First-principles data

Ru in #225 (equitriaxial tensile stress state) was studied in DFT-r2SCAN (remark: not checked against measurements; run without spin, though a magnetic state lies lower at the highest stress; in r2SCAN an instability sets in before the peak), where its ideal hydrostatic tensile strength (first maximum of the true stress) equals 48.8 GPa, its nominal mean linear strain at the stress peak equals 14 % and its ideal strength normalized by the triaxial modulus 3B equals 0.049.